At the ωB97X-D3(BJ) level, the abstraction reaction SiH2I2 + SiCl3 → SiH2I + SiCl3I in the gas phase shows a r(Si–I) of the reacting bond in the first reactant of 2.41 angstrom, a Mayer bond order of the reacting Si-I bond in the first reactant of 1.18 and a Si partial charge in the first reactant (Hirshfeld scheme) of 0.24 e.
According to hybrid DFT (HSE06), Ir on Ga's site in zinc-blende GaAs (F-43m) (net spin 2 μB at charge 0 and 3 μB at charge -1) (remark: the spin is unsure; such barriers missed their lab check, and real ones can be far lower) has a ΔEb for electron capture, q = 0 (classical, from potential energy curves along the configuration coordinate) of 0.24 eV, a Marcus activation energy for electron capture by the defect in charge state 0 of 0.23 eV and a Marcus activation energy for hole capture by the defect in charge state -1 of 0.84 eV.
According to DFT-PBEsol, the band of the bend of OH bonded to Hf and Ti (one mode per cell) at the reacting site after the step Hf-O-H* + TiCl4 → Hf-O-TiCl3* + HCl (earlier: HfCl4 binds at O-H and loses Cl as HCl, then H2O replaces the grafted group's Cl with OH, releasing HCl (three times)) on (101) surface of α-cristobalite SiO2 with 4.9 Q³ silanols/nm² (1.6 nm² surface cell) (remark: not checked against measurements; the product may have lower forms) has an infrared intensity per cell for polarization perpendicular to the surface of 180 km/mol.
According to harmonic transition-state theory on rev-vdW-DF2, the reaction Co(iPr-amd)2* → Co(CH3CH(CH3)NC(CH2)NCH(CH3)CH3)(iPr-amd)* + H* on Si-terminated CoSi2(111) precovered with 4.0 I per nm² (1.49 nm² cell, iPr-amd: N,N'-diisopropylacetamidinate) (remark: this method missed its lab check on clean surfaces' barriers; may be too fast, as any rise to the separated fragments isn't counted) has a lg(k_fwd/s⁻¹) at 200 °C of -4.5, a lg(k_fwd/s⁻¹) at 300 °C of -1.6 and a lg(k_fwd/s⁻¹) at 400 °C of 0.3.
At the DFT (r2SCAN) level, platinum dialuminide (PtAl2) (Fm-3m) (fluorite structure, [111] tension at a constant hydrostatic pressure of 4 GPa, other stress components relaxed, stress and strain relative to the hydrostatic state) (remark: past the first instability in r2SCAN) shows a transverse strain perpendicular to the loading direction and to [1-10] at 15% tensile strain of -5.4 %, a transverse strain perpendicular to the loading direction and to [1-10] at 17.5% tensile strain of -6.2 %, a transverse strain perpendicular to the loading direction and to [1-10] at 20% tensile strain of -7.0 %, a transverse strain perpendicular to the loading direction and to [1-10] at 22.5% tensile strain of -7.6 %, a transverse strain perpendicular to the loading direction and to [1-10] at 25% tensile strain of -8.1 % and a transverse strain perpendicular to the loading direction and to [1-10] at 27.5% tensile strain of -8.6 %.
At the r2SCAN+rVV10 on rescaled rev-vdW-DF2 geometries level, Rh in place of one Si atom 1.9 Å below the Si-terminated PtSi(011) surface (axes b < a < c) (remark: the same calculation in rev-vdW-DF2 missed its lab check on pure metals) shows a substitution energy of Rh for Si relative to bulk Rh and bulk Si of 1.56 eV and a solute segregation energy (zero at the corresponding site 5.1 Å deep, negative where this site is more stable) of -0.11 eV.
According to r2SCAN+rVV10, the etch step CH2F2(g) → CH2F (on 1 As) + F (on 1 In) (CH2F2 breaking its C-F bond) on clean InAs(110) (cell area 1.57 nm²) has a scissile F–C bond length in the transition structure of 1.91 angstrom and a lower limit of the transition-state imaginary vibrational frequency of 463 cm⁻¹.
At the LAK ΔSCF on r2SCAN geometries level, amorphous In2O3 (defect-free, quenched sample 7) (remark: such values missed their lab check; a learned potential made the glass) shows an avg. O 1s − In 3d BE separation shift (sample minus In2O3 crystal) of -0.14 eV.
According to DFT (r2SCAN), a Ga atom (bonded to 4 O; 3.95 Å from the defect) at an O vacancy holding one H (charge -1; as H on metal; the missing O was bonded to 1 In and 3 Zn; nearest metals Zn at 2.0 Å, Zn at 2.2 Å, In at 2.2 Å, Zn at 2.4 Å and Zn at 3.2 Å) in amorphous oxide with a metal composition of In:Ga:Zn = 2:1:3 (remark: such values missed their lab check; a learned potential made the glass; it may ionize in a larger cell; metals trap two of the electrons, and in HSE06 such forms are almost never as stable as charge +1) has a C_Q(⁷¹Ga) of 15.7 MHz and a quadrupolar asymmetry parameter ηQ of 0.28.
At the HISS + one-dimensional multiphonon theory with HSE06 coupling level, a Re-for-Al substitution (ReAl) in alpha-aluminium oxide (net magnetization 1 μB (q = -3), 0 μB (q = -4)) (remark: one charge is never the lowest (negative U); an unsure charge correction; the repulsion is overstated; such values missed their lab check badly, and real capture can be far faster) shows a σn (direct multiphonon, 300 K, q = -3) of 1.2e-20 cm².
At the hybrid DFT (HSE06) level, the complex formed by a Nb-for-Hf substitution and an Y-for-Hf substitution (NbHf–YHf) in monoclinic hafnium dioxide (P21/c) (lowest formation energy configuration for each q) (remark: not checked against measurements) shows a ΔEf (q = 0) at a hydrostatic volume change ΔV/V0 = -1.5% of 54 meV, a ΔEf (q = 0) at a hydrostatic volume change ΔV/V0 = +1.5% of -63 meV, an E_form(ε_biax = -2%) − E_form(ε_biax = 0), (001) plane, q = 0 of 75 meV, an E_form(ε_biax = +2%) − E_form(ε_biax = 0), (001) plane, q = 0 of -105 meV, a formation energy relative to the unstrained crystal at -1% strain under [100] uniaxial stress, defect charge 0 of 14 meV and a formation energy relative to the unstrained crystal at +1% strain under [100] uniaxial stress, defect charge 0 of -18 meV.
At the DFT (r2SCAN) level, an ordered alloy formed by replacing 1 out of every 16 Ge atoms with Mg in germanium (Ge) (Fd-3m) (electrically neutral F-43m cell of Ge15Mg, tensile test along [111], fully relaxed apart from the imposed strain) shows a volume change at 15% tensile strain of 9.1 %, a volume change at 17.5% tensile strain of 11.0 % and a volume change at 20% tensile strain of 12.8 %.